compound  space group  case  method  remark  result
ordered InP₀.₅As₀.₅  P6̄m2, No. 187  -  PBEsol  -  near-Fermi-level density of states (DOS, window half-width ≈ 0.4 eV) 0.400 states/eV per atom; E − E(P3̄m1 order, 12% unlike pairs) -1.305 meV per atom
NbSn2PtSe8  P2/m  on the lattice of NbSn2PtS8  r2SCAN+D3(BJ)  -  near-Fermi-level density of states (DOS, window half-width ≈ 0.4 eV) 0.305 states/eV per atom
In₄SbAs₃Sn₄S₄  R3m, No. 160  -  LDA  -  near-Fermi-level density of states (DOS, window half-width ≈ 0.4 eV) 0.142 states/eV per atom
Ti₆Mo₇  R3̄m, No. 166  -  r²SCAN  -  near-Fermi-level density of states (DOS, window half-width ≈ 0.4 eV) 0.898 states/eV per atom
Mg₄Hf₄Cu₃AgAu₄  P4̄3m, No. 215  on the lattice of Mg4Hf4Cu3AgZn4  optB88-vdW  doubtful  near-Fermi-level density of states (DOS, window half-width ≈ 0.4 eV) 0.444 states/eV per atom
Ni₁₂AlSi₃  P4/mmm, No. 123  +4.5% uniaxial strain along [001], other dimensions held  PBEsol  -  near-Fermi-level density of states (DOS, window half-width ≈ 0.4 eV) 0.864 states/eV per atom; strain-induced change in total energy 20.43 meV per atom; uniaxial stress (tension positive) 13.41 GPa
Sc8C2N2Se3S  C2/m  -1.5% biaxial strain in the (001) plane  r²SCAN  -  near-Fermi-level density of states (DOS, window half-width ≈ 0.4 eV) 0.265 states/eV per atom; strain-induced change in total energy 6.707 meV per atom; avg. in-plane stress (+ = tension) -4.549 GPa
C₁₄H₈AgP₆O₂  P1̄, No. 2  at 3 GPa  rev-vdW-DF2  -  near-Fermi-level density of states (DOS, window half-width ≈ 0.4 eV) 0.099 states/eV per atom
Ba3MnSb2O6  P-3m1  at 3 GPa  PBEsol+SOC  -  near-Fermi-level density of states (DOS, window half-width ≈ 0.4 eV) 0.198 states/eV per atom; max. atomic spin moment m_s 4.142 Bohr magnetons; largest single-atom μ_orb (magnitude) 0.005 Bohr magnetons
MoN  I4/mmm, No. 139  on the lattice of CrN  GAM  -  near-Fermi-level density of states (DOS, window half-width ≈ 0.4 eV) 0.764 states/eV per atom
CaPdSn₄  Cmcm, No. 63  -  GAM  -  near-Fermi-level density of states (DOS, window half-width ≈ 0.4 eV) 0.478 states/eV per atom
Cd₅Al₂  C2/c, No. 15  -  PBEsol  -  near-Fermi-level density of states (DOS, window half-width ≈ 0.4 eV) 0.343 states/eV per atom
Ag₂MnGaSe₄  Aem2, No. 39  -  r²SCAN  -  near-Fermi-level density of states (DOS, window half-width ≈ 0.4 eV) 0.359 states/eV per atom; spin polarization around the Fermi energy 55.65 %; max. atomic spin moment m_s 4.159 Bohr magnetons
Cu₂ZnGaTe₄  Aem2, No. 39  -  PBEsol  -  near-Fermi-level density of states (DOS, window half-width ≈ 0.4 eV) 0.365 states/eV per atom; VRH shear modulus G 19.57 GPa; Hill-averaged Young's modulus 52.63 GPa; maximum zone-centre vibrational frequency of the computational cell 209.3 cm-1; configurational energy (I4̄2m ordering taken as zero) 9.679 meV per atom; Hill-averaged Poisson ratio 0.345
MgMnCo₂  R3̄m, No. 166  on the lattice of MgMnRh2  HSE06  -  near-Fermi-level density of states (DOS, window half-width ≈ 0.4 eV) 0.339 states/eV per atom; spin polarization around the Fermi energy -20.20 %; max. atomic spin moment m_s 4.375 Bohr magnetons
beta-Mn-type Mo₃Al₂C  -  -1.5% biaxial strain in the (110) plane  TM  -  near-Fermi-level density of states (DOS, window half-width ≈ 0.4 eV) 0.643 states/eV per atom
Ti₅Pb₃  P6₃/mcm, No. 193  +1.2% uniaxial strain along [0001]  PBEsol  -  near-Fermi-level density of states (DOS, window half-width ≈ 0.4 eV) 1.060 states/eV per atom; strain-induced change in total energy 1.407 meV per atom; uniaxial stress (tension positive) 2.162 GPa
Au₃Ag₄Cu₂Sn₃  P3m1, No. 156  -  r2SCAN+D3(BJ)  -  near-Fermi-level density of states (DOS, window half-width ≈ 0.4 eV) 0.324 states/eV per atom
CoAg₂Al₂  R3m, No. 160  no spin  r²SCAN  -  near-Fermi-level density of states (DOS, window half-width ≈ 0.4 eV) 0.600 states/eV per atom
IrCoNi₂Si₈  R3̄m, No. 166  at 6 GPa  HISS  -  near-Fermi-level density of states (DOS, window half-width ≈ 0.4 eV) 0.134 states/eV per atom
NbSe2  P63/mmc  -  LDA (VWN)  -  near-Fermi-level density of states (DOS, window half-width ≈ 0.4 eV) 0.631 states/eV per atom
ordered SnZnTe₀.₇₅Se₁.₂₅  Cmm2, No. 35  -  TASK  -  near-Fermi-level density of states (DOS, window half-width ≈ 0.4 eV) 0.068 states/eV per atom
ZrPt₅Co₂  I4/mmm, No. 139  spins alternating (110) planes  HSE06  -  near-Fermi-level density of states (DOS, window half-width ≈ 0.4 eV) 0.301 states/eV per atom; max. atomic spin moment m_s 2.531 Bohr magnetons; ΔE vs. the FM-initialized calculation 15.38 meV per Co atom
ordered Hf₀.₇₅Ti₀.₂₅TaSi  Amm2, No. 38  -  LDA  -  near-Fermi-level density of states (DOS, window half-width ≈ 0.4 eV) 0.555 states/eV per atom